DFT results

Within vdW-DF3-opt1, Hf2Ru(110) (#123) (4.5 Å film) is found to have a density of states within about 0.2 eV of the Fermi level of 1.013 states/eV per atom.
Within DFT (r2SCAN), Pt substituting for Co (next to 8 Si) in VCo3Si5 (I-4m2) (1 in 12) is found to have a density of states within about 0.4 eV of the Fermi level of 0.298 states/eV per atom.
Zn on the Hg site (Zn(Hg)) in Cu2HgSnS2Te2 (#42) (1 in 4) was studied in r2SCAN+SOC (remark: doubtful: it includes the strain energy of another functional's geometry), where its substitution energy equals -0.87 eV.
NaBGeO4(100) (#82) (4.8 Å film) was studied in hybrid DFT (HSE06), where its ionization potential equals 6.90 eV.
MgPt5Zn4 (P4/mmm) was studied in WC, where its density of states within about 0.2 eV of the Fermi level equals 0.209 states/eV per atom.
Within optB86b-vdW, Sn substituting for Ga (14-fold site) in YPd4Ga8 (I4/mmm) (12.5% Sn) is found to have a density of states within about 0.4 eV of the Fermi level of 0.359 states/eV per atom.
Within DFT-LDA, Te on the As site (Te(As)) in BaMn2PAs (#107) (1 in 5) is found to have a spin polarisation near the Fermi level of -17.51 %, a net spin moment of the cell of 35.06 μB and a largest spin moment on one atom of 3.441 μB.
Se on the I site (Se(I)) in Sr2ZnO2I2 (#12) (1 in 12) was studied in hybrid DFT (HSE06), where its lattice constant a equals 11.65 Å, its lattice constant b equals 4.182 Å, its lattice constant c equals 8.574 Å and its change in volume per atom equals -0.146 %.
Within hybrid DFT (HSE06), the (110) facet of Sr2P2O7 (distrontium diphosphate) (#12) (5.7 Å film) is found to have a calculated smallest direct gap of 5.298 eV.
Au5In(110) (#10) (8.5 Å film) was studied in r2SCAN+D3(BJ)+SOC (remark: doubtful: it includes the strain energy of another functional's geometry), where its surface energy equals 1.14 J/m².
Within DFT (PBEsol), Sc4PdAg3 (P4/mmm) is found to have a lowest optical phonon at the zone centre (negative if imaginary) of 60.52 cm⁻¹.
Within hybrid DFT (HSE06), ordered Mg0.75Zn0.25Se (#121) is found to have a mean electron mass of 0.19 electron masses.